r2SCAN meta-GGA predicts that orthorhombic ordered In$_{0.75}$Ga$_{0.25}$ (Cmmm, no. 65) (-1.5% biaxial strain in the (100) plane) has a lattice constant a of 6.385 Å, a lattice constant b of 9.447 Å, a lattice constant c of 3.174 Å, a density of 7.185 g/cm³, a mean distance to the nearest neighbour of 3.174 Å and a shortest distance from In to its first shell of neighbours of 3.174 Å.